the gas-phase dissociation TaCl3(OiPr)2 → TaCl2(OiPr)2 + Cl was studied in ωB97M-V//ωB97X-D3(BJ) (remark: not checked against measurements), where its bond dissociation energy at 0 K equals 4.15 eV.

Within optB86b-vdW on r²SCAN geometries, Rh on Zr's site in ZrSi2 (Cmcm) (rich limits set by the pure elements or spontaneous vacancies, ignoring other compounds) (remark: not checked against measurements) is found to have a solution energy (Zr-rich, Rh from bulk Rh) of 2.16 eV and a solution energy (Si-rich, Rh from bulk Rh) of 0.15 eV.